| Compound | Symmetry | Theory | Result |
|---|---|---|---|
| Sc2V4Al3C3 i-MAX phase | - | r2SCAN | electron occupation of the 2p subshell per carbon atom 3.3; band center ε_2p − E_F of occupied C states -3.95 eV |
| AgIn(HPO4)2 | P21/c | r2SCAN | electron occupation of the 1s subshell per hydrogen atom 0.4; H 1s-band center vs. VBM (occupied states) -8.58 eV; electron occupation of the 3p subshell per phosphorus atom 1.1; P 3p-band center vs. VBM (occupied states) -6.08 eV; electron occupation of the 2p subshell per oxygen atom 5.0; O 2p-band center vs. VBM (occupied states) -3.84 eV |
| triclinic C17H22N2O2 | No. 1 | r2SCAN+rVV10 | electron occupation of the 2p subshell per nitrogen atom 3.9; N 2p-band center vs. VBM (occupied states) -6.18 eV |
| tetragonal Mg2ZrAu3 | No. 123 | r2SCAN | electron occupation of the 4d subshell per zirconium atom 3.2; band center ε_4d − E_F of occupied Zr states -2.32 eV; electron occupation of the 5d subshell per gold atom 9.7; band center ε_5d − E_F of occupied Au states -5.08 eV |
| Ni2VGa | P4/mmm | r2SCAN | electron occupation of the 4p subshell per gallium atom 2.6; band center ε_4p − E_F of occupied Ga states -4.76 eV |
| triclinic Ba2V3HP6O22 | No. 2 | r2SCAN+U | electron occupation of the 5p subshell per barium atom 6.0; Ba 5p-band center vs. VBM (occupied states) -12.10 eV; electron occupation of the 3d subshell per vanadium atom 3.0; V 3d-band center vs. VBM (occupied states) -2.36 eV; electron occupation of the 1s subshell per hydrogen atom 0.4; H 1s-band center vs. VBM (occupied states) -9.62 eV |
| monoclinic Pd3Au7 | No. 12 | r2SCAN | electron occupation of the 4d subshell per palladium atom 9.5; band center ε_4d − E_F of occupied Pd states -2.04 eV; electron occupation of the 5d subshell per gold atom 9.7; band center ε_5d − E_F of occupied Au states -4.07 eV |
| tetragonal Sc5Ni2Ru | No. 140 | r2SCAN | electron occupation of the 3d subshell per scandium atom 1.8; band center ε_3d − E_F of occupied Sc states -1.79 eV; electron occupation of the 3d subshell per nickel atom 8.9; band center ε_3d − E_F of occupied Ni states -2.22 eV; electron occupation of the 4d subshell per ruthenium atom 7.7; band center ε_4d − E_F of occupied Ru states -2.14 eV |